{"formula": "N2H4/W(110), clean surface", "case": "coverage 0.88 per nm², intact", "xc": "r²SCAN+rVV10", "minimum N-W distance between adsorbate N and surface W [Å]": 2.28, "maximum change in N–N bond length upon adsorption [Å]": 0.030, "largest change in nitrogen-hydrogen bond length on adsorption [Å]": 0.009}